First-principles data

| Crystal | Theory | Remark | Reaction energy (each species adsorbed separately) [eV] |
|---|---|---|---|
| CCCC* → 2 C2* on Ru(10-15) | rev-vdW-DF2 | not checked against measurements | -1.13 |